monoclinic Ga₂O₃, Sn_Ga–N_O center, charge +1, spin 1/2, on the Ga site with 6 O at a mean 2.00 Å and the O site with 3 Ga at a mean 1.87 Å, about Cs symmetry, nucleus: Sn with 5 O at 2.03 to 2.11 Å and 1 N at 2.05 Å, part of the defect, 2.05 Å from the atom with the most spin by PBEsol on HSE06 geometries (remark: the isotropic part lacks core polarization) => ¹¹⁹Sn isotropic hyperfine parameter 317 MHz, anisotropic part (A∥ − a)/2 of the ¹¹⁹Sn hyperfine interaction 7.77 MHz
adsorbate-free NiAl(110), ordered monolayer of the carboxylic acid C8H8O2 (R-COOH → RCOO* + ½ H2, R = benzyl), 4.33 × 10¹⁴ molecules/cm², 2 per cell by rev-vdW-DF2 (remark: not checked against measurements) => per-molecule reaction energy ΔEr (from the uncoated surface and gaseous reactant, ΔEr < 0 favorable) -1.88 eV, monolayer formation energy per unit area from the uncoated surface and the gas (negative if favourable) -8.1 eV/nm², bare-substrate work function 4.89 eV
HfO2 (Pca21), N on O's site next to Ti on Hf's site, charge 0, spin 1/2, on the O site with 3 Hf at a mean 2.10 Å, about C1 symmetry, nucleus: Hf with 6 O at 2.02 to 2.26 Å and 1 N at 2.26 Å, 2.26 Å from the atom with the most spin by HSE (remark: this charge is never the stable one; the electron may be partly the host's own) => spin density integrated over the atom's Voronoi cell -0.005 electrons, Nd↑ − Nd↓ in the atom's PAW sphere -0.007 electrons
reactant complex of the gas-phase abstraction Pt(CH3)3Cp + CH3 → Pt(CH2)(CH3)2Cp + CH4, doublet spin state by PBE0-D3(BJ)//ωB97X-D3(BJ) (remark: not checked against measurements) => enthalpy relative to the separated reactants at 298 K -3.4 kJ mol⁻¹
bixbyite In2O3 (Ia-3), Se on O's site, charge +1, spin 1/2, about C1 symmetry, nucleus: In with 6 O at 2.12 to 2.25 Å, 3.51 Å from the atom with the most spin by HSE (remark: this charge is never the stable one; the isotropic part lacks core polarization) => A_iso(¹¹⁵In) -53.4 MHz, axial component of the ¹¹⁵In hyperfine tensor, (A∥ − a_iso)/2 -1.17 MHz
NbB₂ (P6/mmm, No. 191), Ptᵢ defect by r²SCAN (remark: not checked against measurements; the ideal crystal is unstable in this method; it pushes an atom of B off its site) => solution energy of Pt relative to bulk Pt 6.58 eV
single Al adatom on Ta(110) with both in-plane lattice constants reduced by 1.5% by RPBE (remark: not checked against measurements) => minimum activation energy for surface diffusion by hopping 0.313 eV
gas-phase protolysis Pt(CH3)2Cp(OH) + H2O → Pt(CH3)Cp(OH)2 + CH4 by PW6B95-D3(BJ)//ωB97X-D3(BJ) (remark: the same calculation in ωB97M-V missed its lab check on activation energies; part of the path wasn't followed, so the barrier may be higher) => ΔH‡(298 K) relative to separated reactants on the singlet surface 173.4 kJ mol⁻¹
amorphous Ga-Zn mixed oxide with a molar Ga-to-Zn ratio of 5:1, O atom (bonded to 2 Ga and 1 Zn; 3.22 Å from the defect) at interstitial H (charge +1; as a hydroxyl; nearest metals Ga at 2.3 Å, Ga at 2.8 Å, Ga at 2.9 Å, Zn at 2.9 Å and Ga at 3.1 Å) by r²SCAN (remark: such values missed their lab check; a learned potential made the glass) => ¹⁷O NMR quadrupolar coupling parameter C_Q 6.00 MHz, asymmetry parameter η of the electric field gradient tensor 0.35
the Σ3 (111)[1-10] symmetric tilt grain boundary in fluorite NiSi2, pulled along its normal at 0 K with the lateral lattice held, 30-site bicrystal 3.8 Å across at its narrowest with boundaries 16 Å apart, 450 eV cutoff, strain counted from the clean bicrystal's length by r²SCAN => bond length of the Si–Si neighbors most stretched under load at 0% applied strain 2.40 angstrom, radius of the largest empty sphere between nuclei at 0% strain 2.5 angstrom
reactant complex of the gas-phase abstraction Rh(cod)Cp + F → Rh(cyclo[CH2CH2CHCHCH2CHCHCH])Cp + HF, doublet; cod: 1,5-cyclooctadiene by ωB97X-D3(BJ) => carbon–hydrogen distance for the bond that the reaction cleaves 1.10 angstrom, Mayer bond order (MBO) of the C–H bond cleaved during the reaction 0.91, F-H bond distance (bond that forms during the reaction) 2.32 angstrom, MBO(F–H) for the bond formed during the reaction 0.02
the reaction RuCl2(CO)3* → RuCl2(CO)2* + CO* on Ru/Si-terminated CsCl-type RuSi(110) precovered with 4.1 I per nm², 0.97 nm² cell by r²SCAN+rVV10//rev-vdW-DF2 (remark: the same calculation in rev-vdW-DF2 missed its lab check on clean surfaces' barriers; it binds differently on the clean surface) => TS energy shift, covered minus clean surface, gas-referenced 2.66 eV
Ge(100)-(2×1), with one OH and one H on each dimer, and every OH on the same side of the row, band of the Ge-O stretch of O bonded to Ge and Mo (mixed with the Mo-O stretch of O bonded to Ge and Mo; one mode per cell) at the reacting site after the step O-H* + MoO2Cl2 → O-MoO2Cl* + HCl, 1.3 nm² cell by GGA-PBEsol (remark: the product may have lower forms) => mean bond distance of the stretching bonds 1.839 angstrom
hydroxylated (11̄02) surface of α-Al₂O₃ with OH coverages of 4.1 nm⁻² (terminal) and 4.1 nm⁻² (bridging), S atom (in SH; bonded to H, and to Al of the surface; accepting an H bond from O) of reacted H2S (split into SH (on Al) and H (on O)), areal coverage of 0.82 per square nanometer by r²SCAN ΔSCF on r²SCAN+rVV10 geometries (remark: not checked against measurements; other products may be lower) => EB(S 2p3/2) − EB(S 2p3/2 of S bonded to 2 H in gas-phase H₂S) -3.52 eV, initial-state term of ΔEB(S 2p3/2) relative to S attached to 2 H in H₂S gas -1.57 eV, S 2p3/2 BE shift due to final-state effects, referenced to S with 2 bonded H neighbors in H₂S vapor -1.95 eV
Ni(CH2CHCH2)Cp adsorbed on Ni-terminated δ-Ni2Si(100) (axes b < a < c) precovered with 5.7 CH3 per nm², supercell area of 1.05 nm² by r²SCAN+rVV10//rev-vdW-DF2 (remark: the same calculation in rev-vdW-DF2 missed its lab check on clean surfaces) => formation energy relative to gaseous Ni(CH2CHCH2)Cp -0.79 eV
adsorbed cyclo[CH(SiCl₂)CHCHCHCH] on TiSi₂(131) in the C54 structure with Si/Ti termination (lattice axes ordered a < b < c) by r²SCAN+rVV10//rev-vdW-DF2 (remark: the same calculation in rev-vdW-DF2 missed its lab check; some starts fell apart, so it may be short-lived) => formation energy relative to HCl(g), SiH₄(g), CH₄(g) and H₂(g) 2.15 eV
HF-induced Ti–N bond rupture in the oxidized titanium nitride surface model TiF₃-NH₂ under aqueous conditions, 3 extra explicit H2O, [etchant] = 1 M, incoming ligand coordinates to the metal first by ωB97M-V/SMD//B3LYP-D4 (remark: this method missed its lab check; includes the metal's uptake of water; the metal may hold too few waters) => electronic energy of the pre-reaction complex with respect to the separated reactants -161.2 kJ mol⁻¹, electronic energy change from the isolated reactants to the first TS (titanium–fluorine bond formation and hydrogen transfer) -128.3 kJ mol⁻¹, electronic energy ΔE of the intact-bond intermediate with a new non-aqua ligand on the metal, measured from the isolated reactants -203.1 kJ mol⁻¹, Eel(TS2, Ti–N cleavage) − Eel(separated reactants) -135.6 kJ mol⁻¹, electronic energy change from the isolated reactants to the product complex -212.2 kJ mol⁻¹
HfZrO₄ (Pc, No. 7), Y_Zr–Y_Hf center, polar orthorhombic, layer-by-layer Hf/Zr ordering on (001), defect charge 0 by r²SCAN => Bader atomic charge at a single O site (distance to defect centre: 5.0 Å) -0.71 e
V_O near the SiO₂/relaxed Si₀.₅Ge₀.₅(001) interface, 0.0 Å from interface 1 on the amorphous SiO₂ side by HISS (remark: one site in one model; shallow levels aren't counted) => charge state with the lowest formation energy at every Fermi level in the Si₀.₅Ge₀.₅ gap 0.00 e
wurtzite AlN (P63mc), Au on Al's site, net spin 3 μB at charge +1 and 2 μB at charge 0 by HSE (remark: such barriers missed their lab check, and real ones can be far lower) => classical barrier for hole capture at charge state 0 (configuration-coordinate diagram) 0.20 eV, activation barrier for capture of a hole at charge 0, Marcus model 0.20 eV
H-decorated V_O near the interface between the (100) face of orthorhombic Hf₀.₅Zr₀.₅O₂ and amorphous SiO₂, orthorhombic Hf₀.₅Zr₀.₅O₂ side, distance to interface 1 = 5.9 Å by HSE (remark: one site in one model; the passivant doesn't stay bonded at the defect; its depth differs with its charge) => net spin moment, q = +3 0.00 Bohr magnetons, shortest bond length of the H atom, to O, charge state +3 0.966 angstrom, partial charge of the hydrogen atom from intrinsic atomic orbitals, charge state +3 0.36 e
α-cristobalite SiO₂(101) with a single-silanol density of 4.9 nm⁻², band of the symmetric C-H stretch of CH2 bonded to C and N (mixed with the symmetric C-H stretch of CH3 bonded to C; one mode per cell) at the reacting site after the step O-H* + SiMe3(NEt2) → O-SiMe2(NEt2)* + CH4, 1.6 nm² surface cell by r²SCAN+rVV10 (remark: such values missed their lab check in r2SCAN+rVV10; the product may have lower forms) => harmonic frequency 3030 cm^-1, anharmonic frequency (Morse estimate) 2902 cm^-1, harmonic frequency ω of the deuterated analog (D for H) 2205 cm^-1
gaseous BCl2(Me-amd), name: dichloro(N,N'-dimethylacetamidinato)borane by CCSD(T)//ωB97X-D3(BJ) (remark: not checked against measurements) => IE_v 8.77 eV, IE_ad 8.38 eV, AEA 0.13 eV, VDE of the anion 1.46 eV
hydrogen transfer to the surface (SiH₄* → SiH₃* + H*) on tetragonal WSi₂(112) with Si termination and an initial Si adatom density of 14.5 nm⁻², supercell area of 1.24 nm² by harmonic transition-state theory on RPBE//rev-vdW-DF2 (remark: the surface itself rearranges; the layer rearranges into a lower form than its reference; the search may have missed a lower arrangement of the layer) => log₁₀ of the surface reaction probability per collision from the gas phase at 300 °C -6.4
In-Ga-Zn oxide (amorphous, 1:1:2 metal atomic ratio), Zn atom (bonded to 4 O at 1.90 to 2.05 Å), pristine structure from quench run 8 by LAK on r²SCAN geometries (remark: such values missed their lab check; a learned potential made the glass) => ⁶⁷Zn quadrupole coupling constant (C_Q) 22.5 MHz
the reaction Al(C2H5)2Cl* → Al(C2H5)2* + Cl* on Al-terminated Ni2Al3(10-11) by rev-vdW-DF2 => Al–Cl distance in the transition state, breaking bond 2.96 angstrom, magnitude of the imaginary vibrational wavenumber at the saddle point, slab kept rigid 92 cm^-1, net adsorbate charge at the transition state from Bader analysis -1.33 e, ΔE_ZPE‡ for the forward reaction 0.02 eV
PdSi (Pnma), free-standing 1.68 nm thick (100) film, 24 atomic layers, both faces Si-terminated and cut 0.97 Å above the next Pd layer by r²SCAN (remark: this method missed its lab check on elements' work functions) => Φ 5.01 eV
wet-etch step in which aqueous F⁻ together with NH₄⁺ breaks the Si-O bond of Si(OH)F₂-OSi(OH)₃ (cluster model for SiO₂), 3 extra explicit H2O, [preassociated etchant] = 1 M, associative mechanism by r²SCAN-D4/SMD//B3LYP-D4 (remark: this method missed its lab check; the change with temperature is unreliable) => log10 of the reaction rate per bond in 1/s from the Eyring equation at 80 °C with the preassociated etchant complex at 1 M 4.7
the transition state of the gas-phase silylation Cu(iPr-amd) + Si2Cl6 → Cu(SiCl3) + SiCl3N(C(CH3)(NCH(CH3)2))(CH(CH3)2), singlet path; iPr-amd: N,N'-diisopropylacetamidinate by ωB97X-D3(BJ) => forming Si–N bond length 1.73 angstrom, Mayer's bond order for the nascent silicon-nitrogen bond 1.09
In-Ga-Zn oxide (amorphous, 2:1:1 metal atomic ratio), In atom (bonded to 6 O at 2.12 to 2.30 Å), pristine structure from quench run 8 by r²SCAN with semicore states (remark: such values missed their lab check, which had only other elements; a learned potential made the glass) => ¹¹⁵In NMR quadrupolar coupling parameter C_Q -119 MHz
isolated Ag adatom on monolayer WS₂ under 3% biaxial tensile strain by GGA-PBEsol (remark: the same calculation in r2SCAN+rVV10 missed its lab check on barriers) => minimum activation energy for surface diffusion by hopping 0.072 eV
bare (110)-oriented molybdenum surface, C atom (bonded to 3 H and Si; one of 3 alike) of intact adsorbed SiMe3(OMe), areal coverage of 0.89 per square nanometer by RPBE ΔSCF on r²SCAN+rVV10 geometries (remark: not checked against measurements; the hole is probably overscreened in this small cell; a charge-transfer final state, so the main line may lie higher) => core-level C 1s binding-energy shift (relative to C bonded to 3 H and Si in gaseous SiMe3(OMe), after adding the adsorbate-free surface's work function) 0.01 eV